Simulation summary

| Crystal | Space group | System | Functional | Remark | Result |
|---|---|---|---|---|---|
| SiHI3(ads) → SiI3(ads) + H(ads) on CoSi2(110) with mixed Co/Si termination | - | - | harmonic transition-state theory on RPBE//rev-vdW-DF2 | it probably has a faster way to split; the saddle is mainly another motion than the bond's breaking; the reactant is unbound in this method, so this means little | lg(k_fwd/s⁻¹) at 200 °C 13.0; lg(k_fwd/s⁻¹) at 300 °C 13.1; lg(k_fwd/s⁻¹) at 400 °C 13.1 |
| the reaction BHOC(CF3)(CHC(CF3)(O))* → hfac* + BH* on Rh(100) | - | hfac: hexafluoroacetylacetonate | rev-vdW-DF2 | this method missed its lab check; further bonds break past the saddle | barrier height from the adsorbed reactant to the transition state 0.70 eV |
| the reaction H2* → 2 H* on Al-terminated Ni2Al3(10-11) | - | - | optB88-vdW//rev-vdW-DF2 | the same calculation in rev-vdW-DF2 missed its lab check | barrier height from the adsorbed reactant to the transition state 0.26 eV; transition-state energy referenced to the vapor-phase reactant 0.20 eV |
| Al8SbAs7 | F-43m | Br on As's site, an ordered alloy, on the 24g site with 4 Al neighbours at a mean 2.47 Å | DD-RSH-CAM | - | transition level ε(+2/0) measured from the VBM 1.18 eV; transition level ε(+2/0) measured down from the CBM 0.61 eV |
| ferroelectric LiTaO3 | R3c | Fe on Li's site | DD-RSH-CAM | this method missed its lab check on levels | emission FWHM at room temperature for hole capture in charge state +1 0.73 eV |
| Σ3 (112)[1-10] symmetric tilt grain boundary in rock-salt HfN | - | - | PBEsol with spin–orbit coupling + Landauer transport | the same calculation in r2SCAN missed its lab check on pure metals' clean boundaries | Sharvin-corrected specific resistance 2.13 fΩ m²; mean electron reflection probability 70.7 %; area-normalized Landauer conductance 0.3321 ×10¹⁵ S/m² |
| Ga7AlAs8 | F-43m | P on Al's site, an ordered alloy | HSE | - | zero-phonon line for electron capture in charge state +2 0.75 eV; Franck–Condon shift for electron capture at charge +2 0.20 eV; average phonon energy for electron capture in charge state +2 23 meV; S (Huang–Rhys, lower bound) for e⁻ capture at q = +2 8.6; classical barrier for nonradiative electron capture in the +2 charge state 0.37 eV; peak photon energy emitted if electron capture by the +2 charge state is radiative 0.54 eV |
| α-cristobalite SiO2(101) surface with 4.9 single silanol groups per nm² | - | O atom (in C9H21O3Ti; bonded to C and Ti; one of 3 alike) of the adsorbed product of the step O-SiMe3* + Ti(OiPr)4 → O-Ti(OiPr)3* + SiMe3(OiPr) (earlier: SiMe3(NMe2) binds at O-H and loses NMe2 as HNMe2), coverage 0.61 per nm² | HSE06 ΔSCF on r2SCAN+rVV10 geometries | not checked against measurements; the product may have lower forms | core-level O 1s binding-energy shift relative to O bonded to C and Ti in gaseous Ti(OiPr)4 0.77 eV |
| In-Ga-O in the amorphous phase (In:Ga at. ratio 1:2) | - | O atom (neighbours Ga at 1.85 Å (which has 4 O), Ga at 1.87 Å (4 O), Ga at 1.91 Å (4 O); 2.35 Å from the defect) at an O vacancy (charge +2; the missing O was bonded to 4 Ga; nearest metals Ga at 2.1 Å, Ga at 2.1 Å, Ga at 2.1 Å, Ga at 2.2 Å and Ga at 3.3 Å) | r2SCAN with a full core hole | such values missed their lab check; a learned potential made the glass | shift in the O K-edge absorption threshold with respect to the same atom without the defect 0.00 eV; ΔE_centroid (O K-edge XAS, relative to the same atom without the defect) 0.11 eV |
| O vacancy with 2 H atoms added near the interface between SiO2 and the polar faces of GaN | - | 1.4 Å into the amorphous SiO2 from interface 2, the N face, (000-1), of GaN against SiO2 | r²SCAN | one site in one model; not checked against measurements | binding energy (positive if bound) relative to 2 separate atoms of interstitial H 3.9 Å into the amorphous SiO2 (Fermi level at the CBM of GaN) 0.32 eV |
| the reaction RhCl(CO)2* → Rh(CO)2* + Cl* on Al/Rh-terminated RhAl(110) precovered with 5.9 Cl per nm² | - | 1.01 nm² cell | rev-vdW-DF2 | this method missed its lab check on clean surfaces' barriers; the saddle has no imaginary mode on a rigid slab; the clean surface's value is doubtful; the top lies below the separated reactants or products | ETS(covered) − ETS(clean), both relative to the gas phase 1.06 eV |
| surface reaction Al(acac)(a) → Al(a) + acac(a) over Al/Ru-terminated RuAl(110) | - | acac: acetylacetonate | rev-vdW-DF2 | this method missed its lab check; a much lower path may exist; DFT didn't follow the whole path | barrier height from the adsorbed reactant to the transition state 1.19 eV |
| surface-fluorinated monoclinic HfO2(-111) (F coverage: 18.3 atoms/nm²) | - | reaction Hf(OiPr)2* + 2 F* → Hf vacancy + HfF2(OiPr)2(g) at a top Hf atom (originally bonded to 6 F; already out on the surface, 6.3 Å from its lattice site), in a rebuilt form of the surface, 1.31 nm² cell | RPBE//r2SCAN+rVV10 | not checked against measurements; includes a rearrangement of the surface; the surface has many rebuilt forms, and lower ones may exist; the surface is metastable, as it has a lower form | etch product desorption energy -0.21 eV |
| [Mo(H2O)6]³⁺(aq) + C6H4O2²⁻(aq) ⇌ [Mo(C6H4O2)(H2O)4]⁺(aq) + 2 H2O | - | ligand, in any protonation state: catecholate | PBE0-D3(BJ)/SMD//B3LYP-D4 with no outer waters | the same calculation in ωB97M-V/SMD missed its lab check; the method's mean absolute error on like measurements is 10.0 log units; a structure keeps a stray imaginary mode | log K for binding at 25 °C 41.7 |
| BN | F-43m | Be on B's site next to a vacancy of N, in its lowest form at each charge | HSE | not checked against measurements | relaxation volume of the defect with charge +1, electron chemical potential at the VBM 3.4 Å3; Ω_rel for q = +1 with EF at the conduction-band minimum 4.0 Å3; sensitivity of the defect formation energy to biaxial tensile strain in the (001) plane, charge state +1, electron chemical potential at the VBM -135 meV/%; minimum ∂E_form/∂ε over orientations, uniaxial tension along [110] with lateral relaxation, charge state +1, Fermi level at Ev -96 meV/%; max. dE_f/dε over orientations (uniaxial stress ∥ [110], tensile ε > 0, q = +1, EF = E_VBM) -40 meV/% |
| Mo | Im-3m | Mn-N pair (Mn on Mo's site and interstitial N), 108-site supercell, 3.52 Å apart, sharing 2 host neighbours, N beside 6 Mo | r²SCAN | - | nearest N–Mo separation 1.94 angstrom |
| c-In2O3 | - | As_O defect, charge +2, spin 1/2, about C1 symmetry, nucleus: In with 5 O at 2.08 to 2.22 Å and 1 As at 2.70 Å, 2.7 Å from the atom with the most spin | HSE | this charge is never the stable one | ¹¹⁵In nuclear quadrupole coupling constant 142 MHz; η 0.44; atomic spin population (Voronoi partitioning) 0.031 electrons; integrated s spin density inside the atomic PAW sphere 0.002 electrons; local p-channel spin population (PAW-sphere projection) 0.008 electrons; d-orbital spin population in the atom's PAW sphere 0.008 electrons |
| H-covered Si(001)-2×1 | - | neutral In atom on Si's site, 2.36 nm² cell | rev-vdW-DF2//r2SCAN+rVV10 | r2SCAN+rVV10 missed its lab check | segregation energy from the ninth atomic layer to the top atomic layer (negative if favourable) -0.35 eV; E_seg from layer 9 to layer 2, negative if favourable -0.22 eV; E_seg from layer 9 to layer 3 between dimer rows, negative if favourable -0.39 eV; segregation energy L9 → L3 (under a dimer row), negative if segregation is favoured 0.15 eV; surface segregation energy from the 9th to the 4th atomic layer (between dimer rows), negative if favored -0.24 eV; segregation energy from the ninth atomic layer to the fourth atomic layer (under a dimer row), negative if favorable 0.23 eV |
| Ge on Al's site in a stack of amorphous Al2O3 between Mo(110) electrodes with 6.2 more O per nm² | - | 2.4 Å from the electrode's outer plane at interface 1, at a site bonded to 5 O, 8.9×10¹³ per cm² | HSE | one site in one model | defect-to-electrode electron transfer (Bader charge analysis) -0.23; Bader charge of the Ge atom 1.53 e |
| monoclinic HfO2 | - | (Y_Hf–Sn_Hf) defect complex, charge +1, spin 1, about C1 symmetry | r2SCAN on HSE06 geometries | - | total spin population on the Hf atoms -0.07 electrons; total spin population on the O atoms 2.07 electrons; total spin population on the Sn atoms -0.01 electrons; total spin population on the Y atoms 0.00 electrons |
| near-interface V_Al, Si3N4 on the polar faces of Al0.25Ga0.75N | - | 1.4 Å into the Al0.25Ga0.75N from interface 2, the N face, (000-1), of Al0.25Ga0.75N against Si3N4, at a site bonded to 4 N, Fermi level at the VBM of Al0.25Ga0.75N, against fcc Al | r²SCAN | one site in one model; includes a wider rearrangement of the stack; a broken-symmetry spin state; not checked against measurements | E^f (q = 0) 8.54 eV |
| In-Ga-Zn oxide (amorphous, 1:4:1 metal atomic ratio) | - | O atom (neighbours Ga at 1.88 Å (which has 5 O), Ga at 1.91 Å (6 O), Ga at 2.02 Å (5 O)), defect-free, quenched sample 1, 1 eV broadening, energy scale calibrated to ZnO's measured peak | LAK with a full core hole on r2SCAN geometries | such values missed their lab check; a learned potential made the glass | O K-edge absorption threshold (taken at a cross-section of 0.25 Mb) 532.28 eV; O K-edge XAS intensity-weighted average energy (IWAE, 528–548 eV) 539.08 eV; energy of the 1st of 2 peaks in the oxygen K-edge X-ray absorption spectrum 534.0 eV; energy of the 2nd of 2 peaks in the O K-edge XANES 542.3 eV |
| bare anatase-phase TiO2 (101) substrate | - | surface Ti atom (bonded to 5 O, and to O of the adsorbate; 0.6 Å below the adsorbate-free surface's top heavy atom) beside intact adsorbed AlMe2(OiPr), coverage 0.86 per nm² | r2SCAN ΔSCF on r2SCAN+rVV10 geometries | its lab check passed, but had no case like this; less sure, as electrons probably drifted into a level that the hole pulls down; less sure for a transition metal in a compound | Ti 2p3/2 CLS relative to the substrate component -0.05 eV; relaxation contribution to the Ti 2p3/2 chemical shift with respect to the substrate peak 0.01 eV |
| near-surface diffusion of H deeper into Si/Ti-terminated Ti5Si3(0001) | - | 2.1 H atoms/nm², from its most stable site up to 2.15 Å deep to that 2.15 to 4.3 Å deep | BEEF-vdW on rescaled rev-vdW-DF2 geometries | not checked against measurements | overall classical barrier height (ZPE excluded) 0.36 eV |
| Ga-Zn-O in the amorphous phase (Ga:Zn at. ratio 1:1) | - | metal with the most spin at an O vacancy holding one H (charge 0; with one electron trapped on metals) | r²SCAN | not checked against measurements; a learned potential made the glass; this method's Ga and In couplings were 30 to 70% too small in two measured radicals; the isotropic part lacks core polarization; such forms are almost never the stable ones; some sites may ionize in a larger cell | average Fermi contact coupling A_iso of ⁶⁹Ga over the 24 sites where that is Ga 2290 MHz; minimum ⁶⁹Ga A_iso over 24 sites where that is Ga 636 MHz; highest ⁶⁹Ga Fermi-contact hyperfine coupling across 24 sites where that is Ga 4256 MHz; 1σ dispersion of A_iso(⁶⁹Ga) among 24 sites where that is Ga 934 MHz |
| elementary step Mo(NH2)(PF3)2* → Mo(NH2)(PF3)* + PF3* on the Mo/N termination of β-Mo2N(001) | - | - | r2SCAN+rVV10//rev-vdW-DF2 | the same calculation in rev-vdW-DF2 missed its lab check; an earlier saddle may be higher; only an estimate, as no saddle converged | barrier height from the adsorbed reactant to the transition state 0.33 eV |
| NbN | Fm-3m | in biaxial tension in (100), equal strains in the plane, free along its normal | r²SCAN | in r2SCAN the structure is unstable, or nearly so, even before it's strained | length of the most stretched Nb–N bond at 10% biaxial strain 2.426 angstrom; length of the most stretched Nb–N bond at 12% biaxial strain 2.470 angstrom; length of the most stretched Nb–N bond at 14% biaxial strain 2.514 angstrom; length of the most stretched Nb–N bond at 16% biaxial strain 2.558 angstrom; length of the most stretched Nb–N bond at 18% biaxial strain 2.603 angstrom |
| amorphous InGaZnO4 of low density (4.75 g/cm³) | - | Zn atom (bonded to 4 O; 2.57 Å from the defect) at interstitial H (charge -1; as a hydroxyl; nearest metals Zn at 2.6 Å, Zn at 2.7 Å, In at 3.0 Å, Ga at 3.5 Å and In at 3.8 Å) | r²SCAN | such values missed their lab check; a learned potential made the glass; the structure isn't a minimum in HSE06; metals trap two of the electrons, and in HSE06 such forms are almost never as stable as charge +1; includes a lasting rearrangement of the glass; the sign means little, as η is near 1 | C_Q(⁶⁷Zn) 21.2 MHz; quadrupole asymmetry parameter η 0.94 |
| C | Fd-3m | Be on C's site next to O on C's site, net spin 0 μB at charge 0 and 1 μB at charge -1 | HISS | such values missed their lab check | vertical transition energy for radiative electron capture, initial charge state 0 1.72 eV; vertical photoionization energy for electron emission from charge state -1 4.33 eV; vertical photoluminescence energy for hole capture at charge -1 1.69 eV; vertical optical ionization energy, hole to the valence band, initial charge state 0 4.30 eV |
| P42/nmc tetragonal HfO2 containing 6.25% calcium and 12.5% tantalum on the metal sites | - | stress-free, one quasi-random Hf26Ta4Ca2O64 cell | HSE06 on r2SCAN+rVV10 geometries | not checked against measurements; the tetragonal cell is distorted, and is tetragonal only on average | calculated E_gap (counting any defect levels) 5.53 eV |
| rock salt GaN with Zn on 16.7% of the cation sites and Ge on 16.7% of the cation sites | - | stress-free, one quasi-random Ga32Zn8Ge8N48 cell | r2SCAN+rVV10 | - | cell volume normalized per cation site 18.80 Å3 |
| Cu | Fm-3m | solute Ga on the (111) surface, unreconstructed, with the A step (close-packed, with a square microfacet), on the vicinal (557) surface with terraces 12.4 Å wide, one Ga per 7.6 Å of step, relative to Ga in place of a top-layer Cu atom in the terrace's middle | GGA-PBEsol | not checked against measurements; sensitive to the k-mesh | site energy for substitution of a step-edge Cu atom -0.04 eV; relative energy of the solute on a first-layer Cu lattice site at the base of the step 0.17 eV; site energy as a step-attached adatom (extra Cu atom referenced to the bulk) 0.21 eV; energy of the terrace adatom site, with the extra Cu atom at its bulk chemical potential 0.93 eV |